DFT results

crystal  space group  case  functional  remark  result  experimental value
tetragonal SrIr₄Ga₃Bi  #129  -  DFT (r2SCAN)  -  bulk elastic modulus 91 GPa  -
tetragonal Ba₃Hf₂O₇  #139  -  r2SCAN+rVV10  -  atomic volume 15.7 A^3/atom  -
monoclinic Sc₂Se₂S  #12  -  DFT (r2SCAN)  -  mass density 4.01 g/cm3; E_compound − E_competing phases 8 meV atom⁻¹; E_coh 5.25 eV per atom  -
ScTe  P4/nmm  -  DFT (PBEsol)  -  mass density 5.93 g/cm3; E_compound − E_competing phases 43 meV atom⁻¹; N(E_F) 0.63 per eV per atom  ScTe (hexagonal, P63/mmc): density 5.65 g/cm³ (298 K)
B3AsP2  P3m1  -  the study of doping limits (r2SCAN, against HSE06's band edges)  -  p-type pinning energy relative to the VBM -1.39 eV; n-type doping limit below the conduction band minimum -0.04 eV  -
TiTa2S6  P63/mcm  -  DFT (r2SCAN)  -  bulk elastic modulus 37 GPa  -
monoclinic MgZn₃As₄  #4  -  r2SCAN+rVV10  -  shear elastic modulus 38 GPa; E 95 GPa  -
BiZn6Al6Ir5O24  P-3m1  (0001) surface  DFT (r2SCAN)  may be polar  surface formation energy 0.91 J m⁻²  -
monoclinic Zn₅Ga₁₆Ge₃As₂₄  #3  -  DFT (r2SCAN)  -  net spin moment 0.00 μ_B/atom  -
rhombohedral K₂Y₂Se₃  #166  -  r2SCAN+rVV10  -  formation energy from the elements -1.74 eV per atom  -
orthorhombic CaAu  #63  (101) surface  DFT (r2SCAN)  -  work function φ 2.97 eV  -
hexagonal BeMo₂N₄  #194  (101̄0) surface  DFT (r2SCAN)  -  surface formation energy 0.69 J m⁻²  -
tetragonal LiCuZn₄In₂Te₈  #111  -  r2SCAN+rVV10  -  formation energy from the elements -0.53 eV per atom  -
NiTi17N18  P4/mmm  -  DFT (r2SCAN)  -  formation energy from the elements -1.83 eV per atom  -
tetragonal CsZr₈W₆₀Bi₈  #123  -  r2SCAN+rVV10  -  net spin moment 0.00 μ_B/atom  -
Lu6Pt7Cu  R-3  (14-50) surface  DFT (r2SCAN)  -  work function φ 3.75 eV  -
tetragonal NaMgAs  #129  -  DFT (r2SCAN)  -  mass density 2.96 g/cm3; E_compound − E_competing phases -96 meV atom⁻¹; E_coh 2.68 eV per atom  -
tetragonal Pb₂TeF₂  #139  -  r2SCAN+rVV10  -  shear elastic modulus 21 GPa; E 56 GPa  -
PaPt3  Pm-3m  -  DFT (r2SCAN)  the magnetic order is undecided  maximum atomic magnetic moment μ_max 0.70 μ_B; magnetisation μ_0M 0.16 T; absolute spin polarisation at the Fermi level 96 %; ferromagnetic stabilization energy relative to the lowest competing magnetic order 0.0 meV per magnetic atom  -
tetragonal AcAsS  #99  -  DFT (r2SCAN)  -  shear elastic modulus 39 GPa; E 98 GPa  -
monoclinic Ag₁₅Mg₈InGe₈Se₃₂  #3  -  HSEsol  -  net spin moment 0.00 μ_B/atom  -
monoclinic AlWO₄F  #15  -  r2SCAN+rVV10  -  self-trapping energy E_ST of a hole 0.48 eV; position of the hole polaron level relative to the valence band edge 1.58 eV  -
monoclinic NiPd₃Cu₂In₂  #12  -  DFT (r2SCAN)  -  bulk elastic modulus 154 GPa  -
orthorhombic VP₂O₇  #24  -  DFT (r2SCAN)  -  calculated energy band gap 2.05 eV  -
cubic KBa₁₂Sr₃Ir₈Ta₈O₄₈  #216  (100) surface  DFT (r2SCAN)  -  surface formation energy 1.35 J m⁻²  -
orthorhombic Ca₃AsN  #62  -  derived from a search for surface states (r2SCAN+rVV10)  may differ on a face or cut of like energy  fraction of the bulk semilocal band gap retained at the surface 51 %  -
Sr8CuNiFe2Ge4O24  P4mm  -  DFT (r2SCAN)  the magnetic order is undecided  maximum atomic magnetic moment μ_max 2.72 μ_B; magnetisation μ_0M 0.00 T; absolute spin polarisation at the Fermi level 0.00 %; ferromagnetic stabilization energy relative to the lowest competing magnetic order -1 meV per magnetic atom  -
rhombohedral Sb₅O₆Cl₃  #167  -  hybrid DFT (HSE06)  -  net spin moment 0.00 μ_B/atom  -
tetragonal aluminum phosphide  #136  -  r2SCAN+rVV10  -  atomic volume 21.4 A^3/atom  -
monoclinic NiTh₂S₄  #4  -  r2SCANh  -  calculated energy band gap 1.65 eV  -
hexagonal barium oxide  #194  (112̄8) surface  DFT (r2SCAN)  -  surface formation energy 0.60 J m⁻²  -
Rb8WMo8Sb6TeO48  P1  (10-1) surface  DFT (r2SCAN)  perhaps lowered by a distortion  surface formation energy 0.58 J m⁻²  -